Computed values

crystal	system	functional	remark	S 2p3/2 BE (vs. E_vac of the adsorbate-free surface, one-point calibration to experiment) [eV]
bare Si(100), with buckled dimers (p(2×2))	S atom (in OS; bonded to O, and to Si of the surface) of reacted SOCl2 (split into OS (on Si) and 2 × Cl (on Si)), coverage 0.85 per nm²	r²SCAN ΔSCF on r²SCAN+rVV10 geometries	its lab check passed, but had no case like this; other products may be lower; less sure, as electrons probably drifted into a level that the hole pulls down	167.73